PBE gives ScTa in P4/mmm (remark: without LO-TO splitting) a top zone-centre optical mode of 137 cm⁻¹.